Simulation summary

Task: estimate the r²SCAN+rVV10 result for a free-standing (001) film of 6 cation layers cut from monoclinic (P21/c) HfO2 (2×1 cell, bare, doped with 2 Al for Hf and 1 O vacancy per 53 Å² cell, dopants in the middle layers) (remark: not checked against measurements).
Answer: solution energy relative to corundum and monoclinic HfO₂ 1.440 eV per Al and absolute difference in vacuum-level step between the doped and undoped films 0.21 eV